{"formula": "orthorhombic ReNb2TaS8", "sg": "Imm2, no. 44", "case": "neutral antisite rhenium on the sulfur sublattice (site 2 of 4), 24-atom supercell", "xc": "r2SCAN", "electronic DOS in a window of about ±0.4 eV centered on the Fermi energy [states/eV per atom]": 0.314}
{"formula": "La4ZnAl2", "sg": "R-3m", "xc": "r2SCAN+SOC", "formation energy per atom [eV/atom]": -0.27}